DFT results

trigonal SnS₂ in No. 164, 1T phase, slip plane (0001), shear direction [21̄1̄0], remaining stresses relaxed to zero by r²SCAN+rVV10 (remark: the indices depend on the axes' setting, which may be turned 180° about c from the usual one) → minimum Sn–S distance at maximum stress among atoms that are neighbors in the unstrained crystal 2.57 angstrom, max. Sn-S interatomic distance at max. stress (zero-strain neighbor list) 2.58 angstrom
surface dissociation step Ti(CH₃)Cl₃* + * → Ti(CH₃)Cl₂* + Cl* on N/Ti-terminated TiN(100) by rev-vdW-DF2 (remark: this method missed its lab check) → activation energy (E_a) relative to the adsorbed reactant state 1.08 eV, TS energy vs. gas-phase reactant -2.37 eV